Q: What does PET-MAD-S 1.6 (machine-learned potential) give for BN₂Sb (space group P4̄m2)?
A: The atomic volume is 10.3 Å3/atom.

Q: What does r2SCAN meta-GGA give for Li2Be2PSb (space group P4mm)?
A: The electron band mass is 0.32 m_0.

Q: What does PET-OMat-S (machine-learned potential) give for Hf2InGa (space group P4/mmm)?
A: The K0 is 102 GPa.

Q: What does rigid-ion Morse (force field) give for MgZnO2 (space group P-6m2) (at 4.5 GPa)?
A: The atomic volume is 10.7 Å3/atom.